indium, thin (111)-oriented layer, about 10 Å thick / PBE+SOC (remark: doubtful) / electronic density of states near the Fermi level (within about 0.2 eV): 0.385 states/eV per atom
Y3AlN4 (R-3m), C substituting for N (next to 6 Y), 1 in 16 / GGA-PBEsol (remark: doubtful: the moment doesn't fit the electron count, so bands are partly filled on this k-mesh) / M_tot per cell: 0.719 μB / largest single-site spin moment (m_max): 0.296 μB
germanium, phosphorus substitutional (P_Ge), 1 in 32 / MACE-MPA-0 (machine-learned potential) / substitution energy E_sub: 0.06 eV
Sn3PbO8 (Cmmm), (1 0 0)-oriented surface, 3.4 Å film / SevenNet-0 (machine-learned potential) / surface energy σ: 1.21 J/m²
Tl3NSeS2 (Cm) / PET-MAD-S 1.6 (machine-learned potential) (remark: doubtful: it relaxed to a cell whose proportions differ from the given one's by over 8%) / incompressibility: 23 GPa
AlBNSb (R3m), neutral boron monovacancy (V_B), 28-atom cell, from the pure elements / GGA-PBEsol / ΔEf: -1.06 eV
AlTlSSe (R3m) / DFT-LDA / mean atomic volume: 21.2 A^3/atom
GaInSeTe (P3m1), iodine at the tellurium position (I_Te) (next to 3 Ga), 1 in 8 / PBE+D3(BJ) / unit-cell parameter a: 4.064 Å / cell parameter along the c axis: 16.79 Å / average nearest-neighbor distance at the 3-coordinate dopant site: 2.836 Å / relative variation of the volume per atom: 0.194 %
TaHf3C4 (P-43m) / PET-MAD-S 1.6 (machine-learned potential) / mean atomic volume: 15.4 A^3/atom
KNaCl2 (R-3m), (11-20)-oriented surface, 10.6 Å film / GGA-PBE / average nearest-neighbor distance ⟨dNN⟩: 2.855 Å / film thickness measured between the outermost atomic centers: 8.748 Å / smallest interatomic separation: 2.699 Å
In5P2AsSb2 (Cm), (0 1 0)-oriented surface, 4.4 Å film / r²SCAN / average nearest-neighbor distance ⟨dNN⟩: 2.572 Å / film thickness measured between the outermost atomic centers: 3.650 Å / smallest interatomic separation: 2.492 Å
WSiGe (Pmmn), (0 1 0)-oriented surface, 16.0 Å film / GGA-PBEsol / surface energy σ: 2.26 J/m²